Calculated properties

In2ScN3 (space group P3m1), (11-20) surface, film 3.5 angstroms in thickness by r2SCAN → calculated minimum direct band gap 1.623 eV
Ta2VMo3 (space group P4/mmm), (110) surface, 8.9 Å film by HSE06 (remark: doubtful: it includes the strain energy of another functional's geometry) → surface energy σ 2.91 J m⁻²
TiAl3 (space group P63/mmc), neutral Ti vacancy, 48-atom cell, Al-rich by PET-MAD-S 1.6 (machine-learned potential) → E_form 0.11 eV
NiPdFeMn (space group Cm), neutral Ni on the Pd site (Ni_Pd), supercell size: 32 atoms by PBEsol (remark: doubtful) → total spin magnetic moment of the cell 2 Bohr magnetons
CaMgNi2In4 (space group Amm2), (010) surface, 8.4 Å film by r2SCAN+rVV10 → calculated E_gap 0.00 eV
Sc3Si2 (space group P4/mbm), neutral vacancy on the Si sublattice (V_Si), supercell size: 30 atoms by r2SCAN → maximum host-atom displacement Δr_max 0.092 angstrom
Mg2CdZnTe4 (space group R3m), (11-20) surface, 6.7 Å film by PBEsol → surface energy σ 0.34 J m⁻²
Zr5Te4 (space group I4/m), N substituting for Te, 1 in 12 by PBEsol → electronic DOS in a window of about ±0.4 eV centered on the Fermi energy 0.648 states/eV per atom
Bi3ScO6 (space group R-3) by r2SCAN → orientationally averaged effective hole mass (harmonic average) 1.258 mₑ, optical transition energy (median) 6.211 eV
AgPtO2 (space group P2/m), Hg-for-Ag substitution (Hg_Ag) (site 2 of 2), substitution level 1/6 by optB88-vdW (remark: doubtful: it includes the strain energy of another functional's geometry) → substitution energy 0.57 eV
CrAuTe2 (space group R-3m), (10-10) surface, film 10.3 angstroms in thickness by HSE06 → total magnetic moment per atom 0.77 μB per atom
Zn2AgSc (space group Fm-3m), (110) surface, film 13.5 angstroms in thickness by HSE12s → electronic DOS in a window of about ±0.2 eV centered on the Fermi energy 0.291 states/eV per atom